First-principles data

[DFT-r2SCAN] orthorhombic MoReS₂Te₂ in No. 44: DOS near EF (about ±0.4 eV) = 0.385 states/eV per atom